DFT results

When RbScHf2O6 [#38] is calculated with DFT (PBE) (remark: doubtful), the electron effective mass m* is 1.91 mₑ.